Calculated properties

With r²SCAN, we obtain for the (10-11) surface of rhombohedral YNiAl4Ge2 in R-3m, #166 (outermost layer half a layer of Y, subsurface Al) an E_surf of 1.42 J/m2. With r²SCAN with HSE06 band edges, we obtain for a tin vacancy in orthorhombic Sr2Sn in Pnma, #62 (under the most favorable growth conditions for the defect) (remark: further charges may be stable) an E_f(q = +3, EF = E_VBM) of 0.22 eV, an E_f(q = +2, EF = E_VBM) of -0.09 eV, an E_f(q = +1, EF = E_VBM) of 0.22 eV and an E_f(q = 0, EF = E_VBM) of 0.75 eV.